Ti₃PdZn₆ (P2₁/m, No. 11) by DFT-r2SCAN -> E_f -0.25 eV atom⁻¹